Simulation summary

Crystal	Space group	System	Theory	Remark	Result
rhombohedral LaAlO3	R-3c	Ni on Al's site, net spin 0 μB at charge +1 and 1 μB at charge 0	HISS + one-dimensional multiphonon theory with HSE06 coupling	such values missed their lab check badly, and real capture can be far faster	direct multiphonon capture cross-section at 300 K (hole capture at charge 0) 3.1e-16 cm²
Ta(CH3)3Cl* → Ta(CH3)2Cl* + CH3* on Al-terminated Al3Ta(110) with 2.9 C2H5 nm⁻² preadsorbed	-	surface cell area 1.4 nm²	optB88-vdW//rev-vdW-DF2	this method puts whole depositions too far uphill	reaction energy (each species adsorbed separately) 0.03 eV
4H-SiC	-	(P_C–Ti_Si) defect complex, on the quasi-cubic site of C and the quasi-cubic site of Si, net spin 0 μB at charge +1 and 1 μB at charge 0	HSE06	such energies were too low in their lab check	vertical emission energy if radiative (electron capture at charge +1) 0.42 eV; vertical photoionization energy (electron release from charge 0) 1.18 eV; vertical emission energy if radiative (hole capture at charge 0) 1.96 eV; vertical photoionization energy (hole release from charge +1) 2.72 eV
gaseous AlI	-	name: aluminium monoiodide	G0W0@ωB97X-D3(BJ)//ωB97X-D3(BJ)	-	binding energy of occupied level 1 (counted from the highest, with levels of like energy grouped) 8.8 eV